Calculations on monoclinic PtS4Sn (P2/m) (+1% biaxial strain in the (001) plane) with PBE+D3(BJ) yield an electron effective mass of 0.50 m_e.